H-covered 4H-SiC(0001), neutral N atom on Si's site, 0.98 nm² cell; r2SCAN+rVV10 (remark: the dopant has lost some of that site's bonds; charges from the smooth valence density); Bader charge of the N atom (in the fifth atomic layer): -0.71 e
zinc-blende CdS in F-43m, interstitial N; r²SCAN; Bader charge of the N atom (defect charge +1): -1.19 e; Bader charge of the N atom (defect charge 0): -1.14 e